r²SCAN run on Ca5(PO4)3Br in P63/m finished: net magnetization = 0.00 μ_B/atom
r²SCAN run on NaLaRuH6 in F-43m, No. 216 finished: net magnetization = 0.00 μ_B/atom
r2SCAN+rVV10 run on CuGa3P2Se2 in P-4m2 finished: net magnetization = 0.00 μ_B/atom
r²SCAN run on chromium monosulfide in P6_3/mmc, No. 194 finished: net magnetization = 0.00 μ_B/atom
r2SCAN+U run on karrooite (MgTi2O5) in Cmcm finished: net magnetization = 0.00 μ_B/atom
r²SCAN run on CaCu5 in P6/mmm, No. 191 finished: net magnetization = 0.00 μ_B/atom
r²SCAN run on ordered CdTe0.2Se0.8 in I-4m2, No. 119 finished: net magnetization = 0.00 μ_B/atom
r²SCAN run on Th2C2Sb in C2/m, No. 12 finished: net magnetization = 0.00 μ_B/atom
r²SCAN run on CeNi6Zn6 in Immm, No. 71 finished: net magnetization = 0.00 μ_B/atom
r²SCAN run on radium iodide in Fm-3m, No. 225 finished: net magnetization = 0.00 μ_B/atom
r²SCAN run on Fe10AlB3 in Fm-3m, No. 225 finished: net magnetization = 1.67 μ_B/atom
r2SCAN+rVV10 run on BeAl2SiN4 in Pc, No. 7 finished: net magnetization = 0.00 μ_B/atom
r2SCAN+U run on ScV2O6 in Pnc2 (remark: the magnetic order is undecided) finished: net magnetization = 0.11 μ_B/atom
r²SCAN run on Zr3Fe4Sn4 in Pnma finished: net magnetization = 0.00 μ_B/atom
r²SCAN run on Ba(ClO3)2 in Fdd2 finished: net magnetization = 0.00 μ_B/atom
r2SCAN+rVV10 run on CaPbTe2 in P4/mmm, No. 123 finished: net magnetization = 0.00 μ_B/atom